First-principles data

At the PET-OMAD-S (machine-learned potential) level, alpha-GeSe (remark: doubtful: it includes the strain energy of another functional's geometry) shows a ΔH$_f$ of -0.22 eV per atom. In the lab, it shows a formation enthalpy of -50.3 kJ/mol, or -0.261 eV/atom (298.15 K, fluorine combustion calorimetry).
According to HSE06@PBE, the (001) surface of moganite (SiO2) [C2/c] (3.4 Å film) has an electron affinity χ of 2.99 eV. When SiO2 (phase not stated) is measured, the electron affinity is 0.9 eV.
At the PBE+D3(BJ) level, a neutral C-site vacancy (V$_{C}$) (site 4 of 4) in C$_4$Si [R-3m, #166] (70-atom cell, C-rich growth conditions) (remark: doubtful: it includes the strain energy of another functional's geometry) shows an E$_{form}$ of 4.23 eV.
At the PBE level, a (001) thin film of Ru (slab thickness of about 10 Å) shows an average DOS within approximately ±0.2 eV of the Fermi level of 1.543 states/eV per atom.
At the PBEsol level, a neutral Mg-site vacancy (V$_{Mg}$) in ordered Mg$_{0.5}$Zn$_{0.5}$O [R-3m, #166] (28-atom supercell) shows an average outward relaxation of the first-neighbor shell around the defect of 0.178 Å and a largest displacement magnitude among host-lattice atoms of 0.181 Å.
According to PBEsol, the (100) face of AuBiTe$_4$ [P2/m, #10] (film thickness 17.6 Å) has a γ$_{surf}$ of 0.23 J/m^2.
At the HSE06@PBE level, LaYNb2O8 [C2] shows a computed largest energy gap near the Fermi level of 5.537 eV and a computed gap between the highest occupied and lowest unoccupied levels of 5.537 eV.
At the r2SCAN level, Mg$_3$SbAs [Cmme, #67] shows a density ρ of 3.446 g/cm^3, a mean distance to the closest neighbouring atom of 2.712 Å, an a-axis lattice constant of 8.760 Å, a lattice constant b of 9.302 Å, a lattice parameter c of 6.378 Å and a mean As–neighbor distance (6 nearest neighbors) of 2.687 Å.
At the HSE06 level, a neutral native S interstitial (S$_{i}$) in CaSO$_4$ [P6$_2$22, #180] (36-atom supercell) shows a computed largest energy gap near the Fermi level of 2.605 eV and a computed gap between the highest occupied and lowest unoccupied levels of 1.897 eV.
According to PET-OMat-S (machine-learned potential), a neutral Y-on-Nb antisite in YNbO4 [P2/c] (24-atom cell, from the pure elements) has an E$_{form}$ of 2.99 eV.
At the PBEsol level, GaSc$_3$O$_6$ [R3, #146] shows a computed energy band gap of 4.17 eV.
At the PBEsol level, the (100) face of tetragonal perovskite SrHfO$_3$ (film thickness 8.7 Å) shows an IP of 5.69 eV.